Simulation summary

* hexagonal diamond Si [#194], sheared by +0.75% between the [0001] and [1-100] axes: DFT (r2SCAN) hole conductivity effective mass (directional harmonic mean) 0.262 mₑ, strain energy 0.190 meV per atom, shear stress σs 0.402 GPa [expt.: unstrained Si (phase not stated): hole mass 0.16 m_e (smallest effective mass)]
* Gd2CN2O2 [#164], under biaxial strain of +0.75% in the (0001) plane: MS1 hole conductivity effective mass (directional harmonic mean) 3.623 mₑ, highest spin moment of any atom 6.822 μB